Calculations on NiAs-type beryllium telluride in P6₃/mmc with r²SCAN yield an ε2 at 0.5 eV excluding the intraband (Drude) term of 2.3, an ε2 at 0.75 eV excluding the intraband (Drude) term of 1.5, an ε2 at 1 eV excluding the intraband (Drude) term of 0.76, an ε2 at 1.25 eV excluding the intraband (Drude) term of 0.55, an ε2 at 1.5 eV excluding the intraband (Drude) term of 0.34 and an ε2 at 2 eV excluding the intraband (Drude) term of 11. Calculations on cubic Ba₂FePdO₆ in Fm3̄m with r2SCAN+U yield a K0 of 153 GPa. Calculations on orthorhombic Mg₅Al₂Sb₆ in Pbam with r2SCAN+rVV10 yield a K0 of 46 GPa. Calculations on SrPbBr2F2 in P4mm with r²SCAN yield a V/N of 22.2 Å^3/atom. With r2SCAN+rVV10, we obtain for tetragonal Rb₁₀O₃Br₄ in I4/mmm a 4p orbital population per Rb atom (occupied states) of 6.0, a normalized first moment of the occupied Rb 4p projected density of states about the VBM of -11.84 eV, a 2p orbital population per O atom (occupied states) of 5.4, a normalized first moment of the occupied O 2p projected density of states about the VBM of -0.60 eV, a 4p orbital population per Br atom (occupied states) of 5.7 and a normalized first moment of the occupied Br 4p projected density of states about the VBM of -4.25 eV. With r2SCAN+rVV10, we obtain for monoclinic C₇H₇ClCuNO in P2₁/c an electric field gradient (EFG) Vzz at nitrogen nuclei of -6.96 ×10²¹ V/m², a η of the EFG at N of 0.24, a N quadrupolar coupling magnitude of 3.44 MHz, a max. NQR freq. (N) of 2.78 MHz, an electric field gradient (EFG) Vzz at copper nuclei of -5.98 ×10²¹ V/m² and a η of the EFG at Cu of 0.46. With r²SCAN, we obtain for triclinic Mg₂Ga₇Al₂ in P1̄ a Bader partial charge averaged over Mg sites of 1.46 e, a Bader partial charge averaged over Ga sites of -0.68 e and a Bader partial charge averaged over Al sites of 0.93 e. With r2SCAN+rVV10, we obtain for C18H16S2 in P-1 a conduction-band effective mass of 4.40 m_e. With r2SCAN+U+rVV10, we obtain for Tl2MnBr4 in P21/m an E_form of -1.05 eV per atom. Calculations on orthorhombic Y₂Rh in Pnma with r²SCAN yield an E_form of -0.63 eV per atom. Calculations on Rb2NiIO6 in C2/m with r²SCAN yield an absolute local spin moment on Ni including SOC of 0.81 Bohr magnetons. Calculations on tetragonal ScPd₅Sn in P4/mmm with r²SCAN yield an electric field gradient (EFG) Vzz at scandium nuclei of -0.53 ×10²¹ V/m², a η of the EFG at Sc of 0.00, a Sc quadrupolar coupling magnitude of 2.84 MHz, a max. NQR freq. (Sc) of 0.609 MHz, an electric field gradient (EFG) Vzz at tin nuclei of -5.25 ×10²¹ V/m² and a η of the EFG at Sn of 0.00. Calculations on ZrTi5N4 in C2/m with r²SCAN yield a width of the photon-energy range with hyperbolic dispersion of 0.00 eV and a mean ε2 over 800–2500 nm (interband only, no Drude term) of 37. Calculations on triclinic C₇H₈BBrO₃ in P1̄ with r2SCAN+rVV10 shifted to the HSE06 gap yield a RI (long-wavelength limit) of 1.74, a high-frequency dielectric constant ε∞ of 3.03, a RI at 589 nm of 1.78, a Δn(λ → ∞) of 0.393, a refractive-index anisotropy at 589 nm of 0.437 and a reciprocal dispersive power of 23. With r²SCAN, we obtain for tetragonal Ca₂Ir₄GaSi₃ in P4̄m2 a 3p orbital population per Si atom (occupied states) of 2.9 and a silicon 3p band centre (filled states only, Fermi level at zero) of -4.35 eV. With r²SCAN, we obtain for orthorhombic CaPdAg₂ in Cmcm a mean Bader atomic volume of calcium of 14.1 Å^3, a mean Bader atomic volume of palladium of 21.8 Å^3 and a mean Bader atomic volume of silver of 23.0 Å^3. With r2SCAN+rVV10, we obtain for orthorhombic Sr₂ZrTe₄ in Pbam an E_hull of 88 meV per atom, a cohesive energy Ec of 4.37 eV per atom, a density of 5.28 g/cc and a DFT+SOC formation energy of -1.523 eV per atom. Calculations on Ba3Mg2Cu2P4 in P-3m1 with r²SCAN yield a K0 of 59 GPa. With r2SCAN shifted to the HSE06 gap, we obtain for rhombohedral CaSbO₃ in R3 an optical absorption edge at 1 μm⁻¹ (direct transitions only) of 3.56 eV, a computed E_onset − Eg of 0.10 eV, an optical absorption edge at 10 μm⁻¹ (direct transitions only) of 3.99 eV, a linear absorption coefficient (direct transitions, 589 nm) of 0.00 per μm and an ideal solar cell efficiency for a 0.5 μm thick absorber with direct absorption only of 1.0 %. With r²SCAN, we obtain for monoclinic HfZn₁₁Al in C2/m a stiffness matrix element C46 of -1.6 GPa. Calculations on ThNi2Zn in R-3m with r²SCAN yield an E_form of -0.42 eV per atom. Calculations on orthorhombic Mg₆PtCu₅ in Cmmm with r²SCAN yield an unscreened Drude plasma energy of 7.40 eV, a minimum principal-axis bare plasma energy ħω_p,min of 7.24 eV, a lowest plasmon energy ħω_pl of 12.10 eV, a −Re(ε)/Im(ε) at a wavelength of 633 nm of 1.3, a solar absorptance of an opaque sample of 18 % and a daylight transmittance of a 10 nm film of 27 %. Calculations on Zr6ZnIn5 in Cmmm with r²SCAN yield an ε2 at 0.5 eV excluding the intraband (Drude) term of 38, an ε2 at 0.75 eV excluding the intraband (Drude) term of 26, an ε2 at 1 eV excluding the intraband (Drude) term of 21, an ε2 at 1.25 eV excluding the intraband (Drude) term of 18, an ε2 at 1.5 eV excluding the intraband (Drude) term of 17 and an ε2 at 2 eV excluding the intraband (Drude) term of 16. With r²SCAN, we obtain for Ti3CuAl3Ge2 in P-62m a Drude plasma energy ħΩ_p of 1.11 eV, an RMS Fermi velocity of 1.51 ×10⁵ m/s, a ρ0 × λ of 70.1 ×10⁻¹⁶ Ω m², a min. plasma freq. of 1.08 eV, a maximum plasma frequency of 1.12 eV and a figure of merit ρλ along the optimal transport axis of 69.1 ×10⁻¹⁶ Ω m².